HgBeCl4 in P42/m was studied in r²SCAN+rVV10, where its mass density equals 3.67 g/cm^3, its energy above the convex hull of competing phases equals 92 meV per atom and its cohesive energy Ec equals 2.83 eV atom⁻¹. Within r²SCAN+rVV10, Y4HgCl12 in C2/m is found to have a formation enthalpy of -2.49 eV atom⁻¹.